Computed values

Calculations on an O atom (neighbours Ga at 1.90 Å (which has 4 O), Ga at 1.98 Å (4 O), Ga at 2.01 Å (4 O); 1.87 Å from the defect) at an O vacancy (charge +2; the missing O was bonded to 3 Ga; nearest metals Ga at 1.8 Å, Ga at 1.9 Å, Ga at 3.3 Å, Ga at 3.5 Å and Ga at 3.6 Å) in amorphous In-Ga oxide (In:Ga = 1:5) with r²SCAN ΔSCF (remark: not checked against measurements; a learned potential made the glass; includes a lasting rearrangement of the glass; without the cell's charged background, about 0.2 eV higher per unit of positive charge) yield a core-level O 1s binding-energy shift (relative to its element's mean in the defect-free film) of 0.87 eV.
Calculations on the vacancy–yttrium complex (V_O–Y_Hf) in HfSiO4 [No. 141] (charge +1, atom: O with 2 Si at 1.65 to 1.76 Å and 1 Hf at 2.29 Å, 4.2 Å from the defect) with PBEsol ΔSCF on r²SCAN geometries (remark: such values missed their lab check) yield a core-level O 1s binding-energy shift (relative to the perfect crystal) of 1.49 eV.
With HSE06 ΔSCF, we obtain for an O atom (bonded to 2 Si at 1.61 to 1.64 Å with an angle of 141°; 4.1 Å from the defect's centre; 0.8 Å into the amorphous SiO2 from the Si0.75Ge0.25/SiO2 interface at the channel's lower face) at a Si dangling bond (backed by two Ge and one Si) with added Cl (charge 0; 0.1 Å into the Si0.75Ge0.25 from the Si0.75Ge0.25/SiO2 interface at the channel's lower face) in a stack of HfO2/SiO2 on Si0.75Ge0.25(001) pseudomorphically strained to Si (remark: atoms' shifts narrowly missed their lab check; one small model of the interface; the alloy is an ordered stand-in) a core-level O 1s binding-energy shift (relative to the same atom without the defect) of 0.10 eV.
Calculations on an O atom (bonded to 1 Al at 1.74 Å and 2 Hf at 2.09 to 2.32 Å; 2.6 Å from the defect's centre; 1.0 Å into the amorphous HfO2 from the interface) at an O vacancy with added H (charge -1; 0.3 Å into the amorphous HfO2 from the interface) in a stack of non-crystalline HfO2 layer over a non-crystalline Al2O3 underlayer with r²SCAN ΔSCF on HSE06 geometries (remark: atoms' shifts narrowly missed their lab check; one small model of the interface; includes a wider rearrangement of the stack) yield a core-level O 1s binding-energy shift (relative to the same atom without the defect) of -0.17 eV.
With HSE06 ΔSCF, we obtain for an O atom (bonded to 1 H at 1.00 Å and 2 In at 2.13 to 2.23 Å; bonded to the added H; 2.2 Å into the amorphous In3GaZn2O8 from the interface) at C on O's site with added H (charge +5; 0.7 Å into the amorphous In3GaZn2O8 from the interface) in a stack of amorphous Al2O3 on amorphous In3GaZn2O8 (remark: atoms' shifts narrowly missed their lab check; one small model of the interface; includes a wider rearrangement of the stack; an unsure alignment; atoms move off their sites) a core-level O 1s binding-energy shift (relative to the same atom without the defect) of 0.94 eV.
With r²SCAN ΔSCF, we obtain for an O atom (neighbours In at 2.14 Å (which has 5 O), In at 2.14 Å (6 O), In at 2.16 Å (6 O); 2.52 Å from the defect) at interstitial H (charge -1; as H on metal; nearest metals Zn at 1.6 Å, In at 2.2 Å, Zn at 2.4 Å, In at 3.1 Å and Zn at 3.1 Å) in amorphous In-Zn mixed oxide with a molar In-to-Zn ratio of 1:2 (remark: not checked against measurements; a learned potential made the glass; usually not the lowest form at this charge; without the cell's charged background, about 0.2 eV higher per unit of positive charge) a core-level O 1s binding-energy shift (relative to its element's mean in the defect-free film) of -0.70 eV.
With r²SCAN ΔSCF, we obtain for a hydroxyl's O at interstitial H (charge -1; with two electrons trapped on metals) in amorphous In-Ga oxide (In:Ga = 3:1) (remark: a learned potential made the glass; without the cell's charged background, about 0.2 eV higher per unit of positive charge; most sites may ionize in a larger cell; some sites aren't minima in HSE06; some sites include a lasting rearrangement of the glass; most sites are probably less stable than at charge +1) a core-level O 1s binding-energy shift (relative to its element's mean in the defect-free film, mean over the 4 sites where it's bonded to 1 In and 1 Ga) of 0.72 eV.
Calculations on a surface O atom (bonded to H and 2 La, and to Ta of the adsorbate; donating an H bond to O; 0.1 Å below the adsorbate-free surface's top heavy atom) beside the adsorbed product of the step O-H* + O-Ta(NMe2)4* → (O)2Ta(NMe2)3* + HNMe2 (earlier: Ta(NMe2)5 binds at O-H and loses NMe2 as HNMe2) on hydroxylated (0001) slab of hexagonal La2O3 (OH coverage: 10.0 nm⁻²) (surface coverage 0.83 nm⁻²) with r²SCAN ΔSCF on r²SCAN+rVV10 geometries (remark: its lab check passed, but had no case like this; one of several forms of this termination; the surface is metastable, as it has a lower form; the substrate's O line converged slowly; the product may have lower forms; a little less sure, as it converged slowly) yield a core-level O 1s binding-energy shift (relative to the substrate's own line) of 2.61 eV and a final-state (screening) part of the O 1s shift (relative to the substrate's own line) of 1.16 eV.